## baddeleyite-type hafnium oxide, complex formed by an interstitial Cu atom and Hf-site Sr, charge 0, spin 1/2, about C1 symmetry, nucleus: O with 1 Cu at 1.92 Å and 3 Hf at 2.13 to 2.20 Å, 1.92 Å from the atom with the most spin
r2SCAN on HSE06 geometries results
remark: in a test radical the isotropic part was over 25% off the all-electron value
a_iso(¹⁷O): -38.1 MHz
anisotropic ¹⁷O hyperfine coupling constant b (A∥ = a + 2b): -19.0 MHz